Crystal & Space group & System & Functional & Remark & Vacuum work function [eV] \\
\hline
rhombohedral CuK$_4$RbSb$_2$ & R$\bar{3}$m & (10$\bar{1}$0) surface, 8.5 Å thick & HSEsol & - & 2.5 \\
tetragonal RuIr$_5$ & No. 123 & (110) slab, slab thickness = 5.7 Å & r2SCAN+SOC & - & 5.3 \\
trigonal MgYNi$_2$Ga$_2$ & No. 164 & (10$\bar{1}$0) slab, slab thickness = 10.8 Å & GGA-PBEsol & - & 4.5 \\
MgZrZn$_2$ & - & thin film exposing the (110) face, thickness: approx. 9 Å & HISS & - & 3.9 \\
rhombohedral AlBAs$_2$ & No. 160 & (11$\bar{2}$0) slab, slab thickness = 5.5 Å & LDA & doubtful & 5.2 \\
tetragonal BaCrS$_2$ & No. 129 & (001) slab, slab thickness = 9.0 Å & GGA-PBEsol & - & 3.1 \\
tetragonal CaHfNi$_2$ & No. 123 & (110) slab, slab thickness = 9.1 Å & r²SCAN & - & 3.2 \\
tetragonal RhNiP & No. 129 & (100) slab, slab thickness = 6.9 Å & r2SCAN+rVV10 & - & 5.0 \\
TiRh6Al5 & Cmmm & (010) surface, 12.6 Å film & LDA & - & 5.2 \\
orthorhombic Ti$_2$RuCoSi$_2$ & No. 31 & (100) slab, slab thickness = 3.8 Å & HSEsol & - & 4.1 \\
hexagonal Fe$_3$As & No. 194 & (0001) slab, slab thickness = 8.4 Å & HSE03 & - & 4.4 \\
monoclinic Hf$_2$TaSn$_2$Se$_{10}$ & No. 12 & 2D slab, 2-layer & r2SCAN+D3(BJ) & doubtful: the cells may differ in a second way, such as a distortion that only some of them made, so their differences needn't come from the stated change & 5.5 \\
Sr$_3$Co$_2$O$_4$Cl$_2$ & - & thin film exposing the (101) face, approximately 8 Å thick, with Fe on the outermost Co sites & GAM & - & 3.8 \\
HfTi3C2N2 & P4mm & (110) surface, 10.9 Å film & r²SCAN & - & 3.2 \\
hexagonal zirconium(IV) telluride & No. 186 & 2D slab, 3-layer & LDA & doubtful: the result may have an error that comes from the set-up or the analysis & 5.2 \\
trigonal Y$_3$Sb$_2$Se & No. 164 & (11$\bar{2}$0) slab, slab thickness = 4.2 Å & GGA-PBEsol & - & 3.4 \\
SrAuCuGe2 & I-4m2 & (100) surface, 8.7 Å film & HSE & - & 4.0 \\
ScHfZn$_2$ & - & thin film exposing the (110) face, approximately 9 Å thick, with Ag on the outermost Hf sites & optB88-vdW & - & 4.0 \\
GeSbTe$_3$ & - & Se$_\text{Sb}$ in a sheet, 1 of 8 replaced & GGA-PBEsol & - & 4.8 \\
tetragonal AuAg$_2$Sn & No. 119 & (100) slab, slab thickness = 4.3 Å & MS-PBEl & - & 4.1 \\
RhCu$_5$ & - & thin film exposing the (010) face, approximately 7 Å thick, with Ni on the outermost Cu sites & HSE & doubtful & 4.3 \\
hexagonal ruthenium monoboride & No. 194 & (10$\bar{1}$0) slab, slab thickness = 12.3 Å & HSE & - & 5.1 \\
orthorhombic TiCu$_2$ & No. 63 & (100) slab, slab thickness = 7.9 Å & r²SCAN & - & 4.8 \\
orthorhombic K$_2$Pd$_3$Te$_4$ & No. 69 & (110) slab, slab thickness = 11.4 Å & r²SCAN & doubtful & 4.3 \\